Formula & Space group & Functional & Theoretical density [g/cm³] & Mean nearest-neighbour distance [angstrom] & Lattice parameter a [angstrom] & Cell parameter along the c axis [angstrom] & Average Pb-site bond length (6 nearest neighbors) [angstrom] \\
\hline
Ba3PbS4 & P4/mmm & DFT (r2SCAN) & 4.918 & 3.090 & 4.471 & 12.62 & 3.128 \\